ordered RuGe<sub>0.5</sub>Si<sub>0.5</sub> (P2<sub>1</sub>, monoclinic), manganese dopant on a ruthenium site (next to 3 Ge, 6 Ru and 4 Si), 1 in 16 by HSEsol (remark: doubtful) -> total spin magnetic moment of the cell 5 μB, maximum local spin moment 3.782 μB
RbRu2Ge2 (Fddd), (010) surface, 10.6 Å film by optB88-vdW -> N(E) within ~0.2 eV of E<sub>F</sub> 0.642 states/eV per atom
Mg2ZnCl6 (C2/m), sheet, 2 layers by DFT (LDA) -> energy of cleavage 0.15 J/m²
YLuO3 (P3m1), (11-20) surface, 3.6 Å film by revPBE -> electron affinity χ 1.09 eV